DFT results

Q: What does HSE06 hybrid DFT give for Mg3MoO6 (R3)?
A: The V/N is 10.4 A^3/atom.